DFT results

AuSbP₂F₁₂ in P2₁/c
functional: r²SCAN+rVV10
number of 5d electrons per gold atom in filled states: 9.6
Au 5d-band center vs. VBM (occupied states): -1.86 eV
number of 5s electrons per antimony atom in filled states: 0.6
Sb 5s-band center vs. VBM (occupied states): -8.61 eV
number of 5p electrons per antimony atom in filled states: 0.8
Sb 5p-band center vs. VBM (occupied states): -5.36 eV

hexagonal close-packed rhenium
functional: r²SCAN
number of 5d electrons per rhenium atom in filled states: 5.9
DOS-weighted average of E − E_F over occupied Re 5d states: -3.00 eV

YNi4Pd in F-43m
functional: r²SCAN
number of 4d electrons per yttrium atom in filled states: 2.3
DOS-weighted average of E − E_F over occupied Y 4d states: -2.62 eV
number of 3d electrons per nickel atom in filled states: 8.8
DOS-weighted average of E − E_F over occupied Ni 3d states: -1.72 eV
number of 4d electrons per palladium atom in filled states: 9.4
DOS-weighted average of E − E_F over occupied Pd 4d states: -2.65 eV

CsK2InBr6 in R3
functional: r²SCAN+rVV10
number of 5p electrons per cesium atom in filled states: 6.0
Cs 5p-band center vs. VBM (occupied states): -6.50 eV
number of 3p electrons per potassium atom in filled states: 6.0
K 3p-band center vs. VBM (occupied states): -11.72 eV
number of 5s electrons per indium atom in filled states: 0.9
In 5s-band center vs. VBM (occupied states): -5.09 eV

C7H8KNO3 in P21/c
functional: r²SCAN+rVV10
number of 3p electrons per potassium atom in filled states: 6.0
K 3p-band center vs. VBM (occupied states): -11.68 eV
number of 2p electrons per carbon atom in filled states: 2.7
C 2p-band center vs. VBM (occupied states): -4.92 eV
number of 2p electrons per oxygen atom in filled states: 4.9
O 2p-band center vs. VBM (occupied states): -3.29 eV

LaAg₄In₂ in I4/mmm
functional: r²SCAN
number of 5d electrons per lanthanum atom in filled states: 2.3
DOS-weighted average of E − E_F over occupied La 5d states: -2.29 eV
number of 4f electrons per lanthanum atom in filled states: 0.2
DOS-weighted average of E − E_F over occupied La 4f states: -2.15 eV
number of 4d electrons per silver atom in filled states: 9.8
DOS-weighted average of E − E_F over occupied Ag 4d states: -5.19 eV

ScPtSn in P6̄2m
functional: r²SCAN
number of 3d electrons per scandium atom in filled states: 1.8
DOS-weighted average of E − E_F over occupied Sc 3d states: -2.50 eV
number of 5d electrons per platinum atom in filled states: 9.0
DOS-weighted average of E − E_F over occupied Pt 5d states: -4.00 eV
number of 5s electrons per tin atom in filled states: 1.4
DOS-weighted average of E − E_F over occupied Sn 5s states: -8.34 eV

YCuAl₂ in R3̄m
functional: r²SCAN
number of 4d electrons per yttrium atom in filled states: 2.2
DOS-weighted average of E − E_F over occupied Y 4d states: -1.94 eV
number of 3d electrons per copper atom in filled states: 9.7
DOS-weighted average of E − E_F over occupied Cu 3d states: -3.50 eV
number of 3p electrons per aluminum atom in filled states: 2.5
DOS-weighted average of E − E_F over occupied Al 3p states: -3.13 eV

Na2Mg2P3O9N in P213
functional: r²SCAN
number of 3p electrons per phosphorus atom in filled states: 1.1
P 3p-band center vs. VBM (occupied states): -4.96 eV
number of 2p electrons per oxygen atom in filled states: 5.2
O 2p-band center vs. VBM (occupied states): -2.44 eV
number of 2p electrons per nitrogen atom in filled states: 4.4
N 2p-band center vs. VBM (occupied states): -3.75 eV

LuBiRu₂O₇ in Imma
functional: r²SCAN
number of 5d electrons per lutetium atom in filled states: 1.1
Lu 5d-band center vs. VBM (occupied states): -4.97 eV
number of 4f electrons per lutetium atom in filled states: 14
Lu 4f-band center vs. VBM (occupied states): -3.97 eV
number of 6s electrons per bismuth atom in filled states: 1.8
Bi 6s-band center vs. VBM (occupied states): -9.32 eV

CaLa3Pt2 in Pmc21
functional: r²SCAN
number of 5d electrons per lanthanum atom in filled states: 2.4
DOS-weighted average of E − E_F over occupied La 5d states: -1.93 eV
number of 4f electrons per lanthanum atom in filled states: 0.2
DOS-weighted average of E − E_F over occupied La 4f states: -2.22 eV
number of 5d electrons per platinum atom in filled states: 8.9
DOS-weighted average of E − E_F over occupied Pt 5d states: -3.43 eV

Rb₂Th(SH)₂S₂ in C2/m
functional: r²SCAN+rVV10
number of 4p electrons per rubidium atom in filled states: 6.0
Rb 4p-band center vs. VBM (occupied states): -10.02 eV
number of 6d electrons per thorium atom in filled states: 2.2
number of 5f electrons per thorium atom in filled states: 0.6
Th 5f-band center vs. VBM (occupied states): -0.77 eV
number of 1s electrons per hydrogen atom in filled states: 0.5

V₄Rh₅Cu in P4/mmm
functional: r²SCAN
number of 3d electrons per vanadium atom in filled states: 3.8
DOS-weighted average of E − E_F over occupied V 3d states: -2.14 eV
number of 4d electrons per rhodium atom in filled states: 8.3
DOS-weighted average of E − E_F over occupied Rh 4d states: -3.14 eV
number of 3d electrons per copper atom in filled states: 9.7
DOS-weighted average of E − E_F over occupied Cu 3d states: -2.48 eV

CoNi2 in Pnma
functional: r²SCAN
number of 3d electrons per cobalt atom in filled states: 7.7
DOS-weighted average of E − E_F over occupied Co 3d states: -3.02 eV
number of 3d electrons per nickel atom in filled states: 8.8
DOS-weighted average of E − E_F over occupied Ni 3d states: -2.43 eV

LaMn₂O₅ in Pbam
functional: r²SCAN+U
number of 5d electrons per lanthanum atom in filled states: 1.1
La 5d-band center vs. VBM (occupied states): -3.12 eV
number of 4f electrons per lanthanum atom in filled states: 0.2
La 4f-band center vs. VBM (occupied states): -2.12 eV
number of 3d electrons per manganese atom in filled states: 4.8
Mn 3d-band center vs. VBM (occupied states): -3.50 eV

Ca₂PdPt₃Si₄ in P4̄m2
functional: r²SCAN
number of 4d electrons per palladium atom in filled states: 9.3
DOS-weighted average of E − E_F over occupied Pd 4d states: -3.99 eV
number of 5d electrons per platinum atom in filled states: 9.0
DOS-weighted average of E − E_F over occupied Pt 5d states: -4.45 eV
number of 3p electrons per silicon atom in filled states: 3.0
DOS-weighted average of E − E_F over occupied Si 3p states: -3.93 eV